| crystal | space group | system | method | result |
|---|---|---|---|---|
| CrIr4 | - | (110) film, about 8 Å thick ({210} on the underlying cubic axes), with Au for the outermost Ir | LDA | net magnetic moment μ 0.17 μB per atom |
| La7Bi3N2 | Cmmm | - | BEEF-vdW | computed VBM–CBM gap 0.00 eV |
| LaAuS2 | Pnnm | Cl substituting for S, 1 in 16 | GGA-PBEsol | computed largest energy gap near the Fermi level 1.359 eV; computed energy gap between occupied and unoccupied states 0.000 eV |
| PtRuScSn | I-4m2 | - | GGA-PBEsol | compression modulus 181 GPa |
| (100)-oriented Hg2Te3Zn surface | I-4m2 | 11.2 Å slab | GGA-PBEsol | E_surf 0.23 J m⁻² |
| Mo4N8TiV2Zr | C2/m | - | GGA-PBEsol | atomic volume 9.7 Å³/atom |
| Y10Ga3Bi3 | P-62m | neutral Y vacancy (next to 2 Bi, 3 Ga and 10 Y), 32-atom cell | r²SCAN | average displacement of first-nearest-neighbor atoms away from the defect site -0.003 angstrom; max. displacement of host atoms 0.188 angstrom |
| Cu5Ni6Pt3 | Cm | - | GGA-PBEsol | electronic DOS in a window of about ±0.4 eV centered on the Fermi energy 1.186 states/eV per atom; near-EF spin polarization -36.30 %; largest local spin magnetic moment μ_spin 0.634 μ_B |